First-principles data

With r2SCAN, we obtain for Ag6Ga8Mg (R-3, rhombohedral) a permittivity at 633 nm (ε1) of -20 and a permittivity at 633 nm (ε2) of 27.
With r2SCAN, we obtain for C14 Mn2Ta an elastic constant (C11) of 266 GPa, an elastic constant (C12) of 17.6 GPa, an elastic constant (C13) of 51.8 GPa, an elastic constant (C33) of 302 GPa and an elastic constant (C44) of 108 GPa.
With r2SCAN+rVV10, we obtain for As4Au4Ba3 (C2/m, monoclinic) a mean Bader charge (Ba) of 1.35 e, a mean Bader charge (Au) of -0.52 e and a mean Bader charge (As) of -0.48 e.
With r2SCAN+rVV10, we obtain for C23H18Ag2N12 (P1) an elastic constant (C24) of -3.1 GPa, an elastic constant (C25) of 2.5 GPa, an elastic constant (C26) of -2.8 GPa, an elastic constant (C34) of 0.9 GPa, an elastic constant (C35) of -2.0 GPa and an elastic constant (C36) of -0.2 GPa.
With r2SCAN shifted to the HSE06 gap, we obtain for Na5NpS5 (C2/m, monoclinic) a refractive index at long wavelengths of 2.21, an electronic permittivity of 4.86, a refractive index at 589 nm of 2.76, a birefringence at long wavelengths of 0.068, a birefringence at 589 nm of 0.209 and an onset of direct absorption at 1 per μm of 1.81 eV.
Calculations on NH4Y(SO4)2·H2O (P21/c) with r2SCAN yield an electron density of states mass of 4.2 m_e, an effective density of conduction states at 300 K of 2.1e+20 per cm³, a distance to the next conduction band of 0.00 eV, a hole mass of 23 m_e, a hole density of states mass of 15 m_e and an effective density of valence states at 300 K of 1.5e+21 per cm³.
With r2SCAN, we obtain for B4MnU (Pbam, orthorhombic) an electrons per atom (filled shells, U 6d) of 2.8, a band centre from the Fermi level (filled shells, U 6d) of -4.44 eV, an electrons per atom (filled shells, U 5f) of 2.8, a band centre from the Fermi level (filled shells, U 5f) of -1.07 eV, an electrons per atom (filled shells, Mn 3d) of 5.7 and a band centre from the Fermi level (filled shells, Mn 3d) of -2.31 eV.
With r2SCAN, we obtain for Au5La4Pd2 (P2/m, monoclinic) a states at the Fermi level of 0.63 per eV per atom.
Calculations on (C8H14N2)Br2 (P-1) with r2SCAN+rVV10 yield a hole mass (at 6° from a) of 2.8 m_e, a hole mass (at 22° from [011]) of 6.7 m_e and a hole mass (at 10° from [01−1]) of 10 m_e.
Calculations on NaPrO2 (I41/amd) with r2SCAN yield a shear modulus of 42.6 GPa, a Young's modulus of 110 GPa, a Poisson ratio of 0.30, a density of 5.11 g/cm³, a hydrostatic bulk modulus of 77.9 GPa and a universal anisotropy index of 1.0.
With r2SCAN+U, we obtain for BaCr4O12Sb2 (I4/m, tetragonal) a calculated least direct gap of 3.29 eV and a calculated band gap with spin-orbit coupling of 3.22 eV.
Calculations on 119Sn Mössbauer spectroscopy of Au4Ba3Sn4 (Immm, orthorhombic) with r2SCAN yield a mean isomer shift against CaSnO3 or SnO2 of 2.11 mm/s.
Calculations on Nb15W (Cmmm, orthorhombic) with r2SCAN yield a volume of 17.9 Å³ per atom.
With r2SCAN+rVV10 shifted to the HSE06 gap, we obtain for C7H9N3O4 (P-1, triclinic) a calculated onset above band gap of 0.17 eV, an onset of direct absorption at 10 per μm of 3.02 eV, a direct absorption at 589 nm of 0.00 per μm and an efficiency of an ideal solar cell 0.5 μm thick by direct absorption of 4.1 %.
With r2SCAN+rVV10, we obtain for C12H8P8 (P-1, triclinic) a calculated least direct gap of 2.21 eV.
Calculations on Mg3Pd2Y3Zn (P-62m, hexagonal) with r2SCAN yield a resistivity times mean free path along worst axis of 25.5 ×10⁻¹⁶ Ω m².
With r2SCAN, we obtain for CrNb3Se6 (P6322, hexagonal) a resistivity times mean free path along worst axis of 113 ×10⁻¹⁶ Ω m² and a spin polarisation of current of 47 %.
Calculations on Ca2Cu15Ga2 (R-3m, rhombohedral) with r2SCAN yield an electrons per atom (filled shells, Cu 3d) of 9.8, a band centre from the Fermi level (filled shells, Cu 3d) of -3.08 eV, an electrons per atom (filled shells, Ga 4s) of 1.4, a band centre from the Fermi level (filled shells, Ga 4s) of -6.50 eV, an electrons per atom (filled shells, Ga 4p) of 2.7 and a band centre from the Fermi level (filled shells, Ga 4p) of -3.93 eV.
Calculations on Ba2BeS5Zr (Cmc21, orthorhombic) with r2SCAN+rVV10 yield an electrons per atom (filled shells, Ba 5p) of 6.0, a band centre from the valence band top (filled shells, Ba 5p) of -11.77 eV, an electrons per atom (filled shells, Zr 4d) of 2.5, an electrons per atom (filled shells, S 3p) of 5.0 and a band centre from the valence band top (filled shells, S 3p) of -1.89 eV.
With r2SCAN, we obtain for Cu8Si (I4/mmm, tetragonal) a mean Bader charge (Cu) of -0.01 e and a mean Bader charge (Si) of 0.09 e.
Calculations on CrVO4-type O4PV (Cmcm, orthorhombic) with r2SCAN+U yield a formation energy of -2.57 eV per atom.
Calculations on L12 NiPd3 with HSE06 yield a calculated band gap of 0.00 eV.
With r2SCAN, we obtain for I2P4S3 (P-1, triclinic) a r2SCAN gap without the coupling of 2.25 eV.
Calculations on Ba2Sb2Y (Ibam, orthorhombic) with r2SCAN+rVV10 yield a magnetic moment of 0.00 μB per atom.